Simulation summary

Compound	Symmetry	Method	Volume [Å³ per atom]
AlTaGe	P4/nmm	r2SCAN meta-GGA	17.5
tetragonal MgNb2Rh3	P4/mmm, No. 123	PET-OMat-S (machine-learned potential)	15.8